First-principles data

RPBE//r²SCAN+rVV10 gives the reaction MoO2Cl2 → MoOCl* + O* + Cl* (in which further bonds part too) on bare Ru(0001) (1.01 nm² cell) (remark: not checked against measurements; other bonds change too) a ΔE_rxn (separated reactants → adsorbed products) of -1.28 eV.